Calculated properties

With RPBE, we obtain for an isolated Rh adatom at a close-packed step edge of W(110) (remark: the same calculation in r2SCAN+rVV10 missed its lab check on barriers) an upper-terrace diffusion barrier (hopping) of 0.754 eV, a barrier to adatom hopping along the ascending step edge, on the lower terrace side of 0.483 eV, a hopping barrier for interlayer transport down the step, measured from the upper-edge site of 1.062 eV, an Ehrlich–Schwöbel barrier via hopping (saddle-point energy at the step minus that on the terrace) of 0.534 eV, a downhill exchange barrier at the step, from the upper edge of 1.588 eV and a saddle-point energy for step descent by exchange relative to the terrace-diffusion saddle point of 1.060 eV.
Calculations on the Ir monomer at an A step (square microfacet) on Co(0001) with r²SCAN+rVV10 (remark: this method missed its lab check on barriers) yield an upper-terrace diffusion barrier (hopping) of 0.035 eV, a barrier to adatom hopping along the ascending step edge, on the lower terrace side of 0.406 eV, a hopping barrier for interlayer transport down the step, measured from the upper-edge site of 1.388 eV, an Ehrlich–Schwöbel barrier via hopping (saddle-point energy at the step minus that on the terrace) of 1.220 eV, a downhill exchange barrier at the step, from the upper edge of 0.116 eV and a saddle-point energy for step descent by exchange relative to the terrace-diffusion saddle point of -0.052 eV.
With r²SCAN+rVV10, we obtain for a single Rh adatom at an A step (with a square microfacet), with Ti in every second site of its edge, of Rh(111) (remark: this method missed its lab check on barriers; the slab's magnetism may be an artefact; the added element's arrangement is assumed) an upper-terrace diffusion barrier (hopping) of 0.213 eV, a hopping barrier for interlayer transport down the step, measured from the upper-edge site of 0.819 eV, an Ehrlich–Schwöbel barrier via hopping (saddle-point energy at the step minus that on the terrace) of 0.060 eV, a downhill exchange barrier at the step, from the upper edge of 0.021 eV and a saddle-point energy for step descent by exchange relative to the terrace-diffusion saddle point of -0.737 eV.
With RPBE, we obtain for a single Ru adatom at a close-packed step of Cu(100) (remark: the same calculation in r2SCAN+rVV10 missed its lab check on barriers; the adatom is metastable, as it's lower once it enters or rearranges the surface) an upper-terrace diffusion barrier (hopping) of 0.782 eV, a barrier to adatom hopping along the ascending step edge, on the lower terrace side of 0.396 eV, a hopping barrier for interlayer transport down the step, measured from the upper-edge site of 1.225 eV, an Ehrlich–Schwöbel barrier via hopping (saddle-point energy at the step minus that on the terrace) of 0.485 eV, a downhill exchange barrier at the step, from the upper edge of 0.346 eV and a saddle-point energy for step descent by exchange relative to the terrace-diffusion saddle point of -0.394 eV.
With RPBE, we obtain for the Ni monomer at an A step (square microfacet) on Ru(0001) (remark: the same calculation in r2SCAN+rVV10 missed its lab check on barriers) an upper-terrace diffusion barrier (hopping) of 0.271 eV, a barrier to adatom hopping along the ascending step edge, on the lower terrace side of 0.686 eV, a hopping barrier for interlayer transport down the step, measured from the upper-edge site of 0.583 eV, an Ehrlich–Schwöbel barrier via hopping (saddle-point energy at the step minus that on the terrace) of 0.359 eV, a downhill exchange barrier at the step, from the upper edge of 0.828 eV and a saddle-point energy for step descent by exchange relative to the terrace-diffusion saddle point of 0.604 eV.
With DFT (PBEsol), we obtain for one adsorbed Mo atom at a step along the close-packed direction of Mo(110) with an alternating Mo–Mg edge (remark: the same calculation in r2SCAN+rVV10 missed its lab check on barriers; the adatom is metastable, as it's lower once it enters or rearranges the surface; the added element's arrangement is assumed) an upper-terrace diffusion barrier (hopping) of 0.641 eV, a barrier to adatom hopping along the ascending step edge, on the lower terrace side of 1.015 eV, a hopping barrier for interlayer transport down the step, measured from the upper-edge site of 2.445 eV, an Ehrlich–Schwöbel barrier via hopping (saddle-point energy at the step minus that on the terrace) of 2.070 eV, a downhill exchange barrier at the step, from the upper edge of 0.537 eV and a saddle-point energy for step descent by exchange relative to the terrace-diffusion saddle point of 0.162 eV.
With r²SCAN+rVV10, we obtain for a single Ir adatom at an A-type step on Ir(111) with Ni in every other edge site (remark: this method missed its lab check on barriers; the adatom is metastable, as it's lower once it enters or rearranges the surface; the slab's magnetism may be an artefact; the added element's arrangement is assumed) an upper-terrace diffusion barrier (hopping) of 0.472 eV, a barrier to adatom hopping along the ascending step edge, on the lower terrace side of 1.404 eV, a hopping barrier for interlayer transport down the step, measured from the upper-edge site of 0.704 eV, an Ehrlich–Schwöbel barrier via hopping (saddle-point energy at the step minus that on the terrace) of 0.200 eV, a downhill exchange barrier at the step, from the upper edge of 0.032 eV and a saddle-point energy for step descent by exchange relative to the terrace-diffusion saddle point of -0.471 eV.
With r²SCAN+rVV10, we obtain for a single Al adatom at a B step (with a triangular microfacet), with Si in every second site of its edge, of Al(111) (remark: this method missed its lab check on barriers; the added element's arrangement is assumed) an upper-terrace diffusion barrier (hopping) of 0.125 eV, a barrier to adatom hopping along the ascending step edge, on the lower terrace side of 0.407 eV, a hopping barrier for interlayer transport down the step, measured from the upper-edge site of 0.014 eV, an Ehrlich–Schwöbel barrier via hopping (saddle-point energy at the step minus that on the terrace) of -0.224 eV, a downhill exchange barrier at the step, from the upper edge of 0.087 eV and a saddle-point energy for step descent by exchange relative to the terrace-diffusion saddle point of -0.150 eV.
Calculations on an isolated Ir adatom at a close-packed step edge of Ta(110) with DFT (PBEsol) (remark: the same calculation in r2SCAN+rVV10 missed its lab check on barriers) yield an upper-terrace diffusion barrier (hopping) of 0.776 eV, a barrier to adatom hopping along the ascending step edge, on the lower terrace side of 0.704 eV, a hopping barrier for interlayer transport down the step, measured from the upper-edge site of 1.803 eV, an Ehrlich–Schwöbel barrier via hopping (saddle-point energy at the step minus that on the terrace) of 1.081 eV, a downhill exchange barrier at the step, from the upper edge of 0.723 eV and a saddle-point energy for step descent by exchange relative to the terrace-diffusion saddle point of 0.001 eV.